First-principles data

tetragonal calcium cobalt ruthenium germanide (CaCoRuGe$_2$) [I$\bar{4}$m2] by DFT-HSE06 (remark: without LO-TO splitting) → ω$_{max}$(Γ) 320 1/cm
rhombohedral intermetallic Sr$_2$PdCu [R3m] by DFT-HSE06 (remark: without LO-TO splitting) → ω$_{max}$(Γ) 184 1/cm
orthorhombic intermetallic Mg$_4$Al [Immm] by PET-OMAD-S (machine-learned potential) (remark: without LO-TO splitting) → ω$_{max}$(Γ) 243 1/cm
trigonal cadmium mercury zinc telluride (CdHg$_4$Zn$_3$Te$_8$) [P3m1] by PET-OMat-S (machine-learned potential) (remark: without LO-TO splitting) → ω$_{max}$(Γ) 173 1/cm
tetragonal lanthanum palladium zinc germanide (LaPdZnGe$_2$) [I$\bar{4}$m2] by PET-OMAD-S (machine-learned potential) (remark: without LO-TO splitting) → ω$_{max}$(Γ) 235 1/cm
orthorhombic intermetallic Ba$_6$Sr$_2$MgCa$_3$ [Imm2], +0.75% uniaxial strain along [100] by DFT-r2SCAN (remark: without LO-TO splitting) → ω$_{max}$(Γ) 122 1/cm
tetragonal intermetallic V$_4$WCr [P4/mmm] by DFT-HSE06 (remark: without LO-TO splitting) → ω$_{max}$(Γ) 316 1/cm
tetragonal La1 O2 Te1 Y1 [I4mm] by PET-OMat-S (machine-learned potential) (remark: without LO-TO splitting) → ω$_{max}$(Γ) 449 1/cm
TaW3 [P4/mmm] by PET-MAD-S 1.6 (machine-learned potential) (remark: without LO-TO splitting) → ω$_{max}$(Γ) 193 1/cm
tetragonal lanthanum titanium niobium germanide (La$_2$TiNbGe$_2$) [P$\bar{4}$m2], -1% biaxial strain in the (001) plane by DFT-r2SCAN (remark: without LO-TO splitting) → ω$_{max}$(Γ) 274 1/cm
cubic calcium titanium trioxide by DFT (LDA) (remark: without LO-TO splitting) → ω$_{max}$(Γ) 618 1/cm
FrOsF6 [R-3m] by DFT-r2SCAN (remark: without LO-TO splitting) → ω$_{max}$(Γ) 675 1/cm